First-principles data

- Sr3Sc2O5Te in P4/mmm: GGA-PBEsol mean electron mass 0.46 electron masses
- Ca2In2I5Cl in Amm2: r²SCAN (remark: doubtful) mean electron mass 1.60 electron masses
- BeCd2ZnS4 in R3m: optB86b-vdW mean electron mass 0.18 electron masses
- ScSbO4 in Cmmm: LDA mean electron mass 0.36 electron masses
- GeGaAsS in P3m1: HSE06+D3(BJ) (remark: doubtful) mean electron mass 0.17 electron masses
- Al3GaAsSb3 in Pmm2: GGA-PBEsol (remark: doubtful) mean electron mass 0.07 electron masses
- magnesium tantalum vanadium arsenide Mg4TaVAs6 in Cm: GGA-PBEsol mean electron mass 0.84 electron masses
- LaHfNbO6 in P-31c: LDA (remark: doubtful) mean electron mass 2.10 electron masses
- AlPOSe3 in P1: HSE (remark: doubtful) mean electron mass 0.79 electron masses
- tantalum iridium silicide TaIrSi in F-43m: HSE mean electron mass 0.27 electron masses
- cesium gold lithium arsenide Cs4AuLiAs2 in C2/m: GGA-PBEsol (remark: doubtful) mean electron mass 0.40 electron masses
- lithium sodium molybdenum selenide LiNaMoSe4 in I-4: r2SCAN+D3(BJ) (remark: doubtful: it relaxed to a cell whose proportions differ from the given one's by over 8%) mean electron mass 1.22 electron masses